{"compound": "GaAs", "system": "substitutional Sn on the As site, charge 0, spin 1/2, about C1 symmetry, nucleus: As with 4 Ga at 2.45 to 2.47 Å, 3.99 Å from the atom with the most spin", "method": "HSE", "remark": "probably depends on the cell's size; sensitive to the k-mesh; the isotropic part lacks core polarization; in a test radical the isotropic part was over 25% off the all-electron value", "principal ⁷⁵As hyperfine value (smallest in size) [MHz]": -1.19, "principal ⁷⁵As hyperfine value (middle in size) [MHz]": -2.09, "principal ⁷⁵As hyperfine value (largest in size) [MHz]": 51.5}